Computed values

[DFT (PBEsol)] rhombohedral Al2YLaO6 (space group #155): ω_max(Γ) of the simulation cell = 746.6 cm-1
[DFT (PBE)] tetragonal MgCaF4 (space group #123): ω_max(Γ) of the simulation cell = 435.6 cm-1
[DFT (r2SCAN)] CdInGaSe4 (space group I-4): ω_max(Γ) of the simulation cell = 249.0 cm-1, mixing energy relative to CdGa2Se4 and CdIn2Se4 in the I-4 structure = -0.337 meV/atom
[DFT (PBEsol)] K4NaCuSb2 (space group R-3m): ω_max(Γ) of the simulation cell = 243.6 cm-1
[PET-OMAD-S (machine-learned potential)] CuAu-I GaAlAs2: ω_max(Γ) of the simulation cell = 358.2 cm-1, mixing energy relative to GaAs and AlAs in the F-43m structure = 4.176 meV/atom
[DFT (PBEsol)] orthorhombic LiNaH4N2 (space group #43): ω_max(Γ) of the simulation cell = 3386 cm-1
[DFT (PBE)] cubic Zn4TeS3 (space group #215): ω_max(Γ) of the simulation cell = 275.4 cm-1, mixing energy relative to ZnTe and ZnS in the F-43m structure = 51.22 meV/atom
[GFN1-xTB (tight binding)] tetragonal Pb2TeSe (space group #123): ω_max(Γ) of the simulation cell = 115.5 cm-1
[DFT (PBE)] rhombohedral BiGaO3 (space group #161): ω_max(Γ) of the simulation cell = 623.3 cm-1
[DFT (PBEsol)] InAl3As3Sb (space group Cm): ω_max(Γ) of the simulation cell = 351.0 cm-1
[MACE-MPA-0 (machine-learned potential)] tetragonal Sr4Sb4Bi3P (space group #107): ω_max(Γ) of the simulation cell = 303.3 cm-1
[DFT (PBEsol)] cubic aluminium antimonide: ω_max(Γ) of the simulation cell = 336.1 cm-1
[DFT (PBE)] Rb2HfF6 (space group P-3m1): ω_max(Γ) of the simulation cell = 570.0 cm-1
[DFT (PBE)] rutile hafnium(IV) oxide: ω_max(Γ) of the simulation cell = 777.2 cm-1
[DFT (PBE)] zinc-blende indium mononitride: ω_max(Γ) of the simulation cell = 540.2 cm-1
[PET-MAD-S 1.6 (machine-learned potential)] Hf2Zr3Si2N3 (space group Immm): ω_max(Γ) of the simulation cell = 494.1 cm-1